Calculated properties

With r2SCAN+rVV10, we obtain for the etch step (*O)3Si(OH) + HF(g) → (*O)2SiF(OH) + *OH (HF breaking the Si-O back bond) on a-SiO2 slab carrying 1.4 free OH per nm² of surface (Si center with Si-O distances of 1.62, 1.63, 1.65 and 1.66 Å before reaction, 1.66 Å bond cleaved, 1.45 nm² simulation cell) (remark: one patch of a glass that a learned potential made; one site of one small amorphous model; the surface is metastable, as it has a lower form; charges from the smooth valence density) a Bader charge of the reacting Si atom at the transition state of 3.22 e, a Bader charge of the reacting O atom at the transition state of -1.54 e, a Bader charge of the reacting F atom at the transition state of -0.80 e and a Bader charge of the reacting H atom at the transition state of 0.70 e.